monoclinic W6Ag (C2/m, No. 12), (001)-oriented surface, 10.5 Å slab | optB88-vdW | density of states within about 0.2 eV of the Fermi level 0.949 states/eV per atom
orthorhombic Cu2InSn (Pmmn, No. 59), (100)-oriented surface, 4.1 Å slab | HISS+SOC | computed band gap 0.00 eV
1T-ZrTe2 (P-3m1), Lu substituting for Zr, 1 in 9 | PET-OMat-S (machine-learned potential) (remark: doubtful: it includes the strain energy of another functional's geometry) | substitution energy -0.43 eV
hexagonal WCoGe (P-62m, No. 189), (10-10)-oriented surface, 20.7 Å slab | DFT (LDA) | magnetic moment 0.24 μB per atom
Ti8C4NO3 (R-3m), Si substituting for C (site 1 of 2), 25% Si | SCAN+rVV10 | density of states within about 0.4 eV of the Fermi level 0.397 states/eV per atom
orthorhombic Cu3NiO4 (Fmmm, No. 69) | DFT-PBEsol | magnetic moment 0.08 μB per atom
tetragonal SrCoZnP (P4/nmm, No. 129), (101)-oriented surface, 3.5 Å slab | DFT-PBEsol | magnetic moment 0.01 μB per atom
Ga2SnBi2 (I4/mmm) | DFT (LDA) | density of states within about 0.4 eV of the Fermi level 0.536 states/eV per atom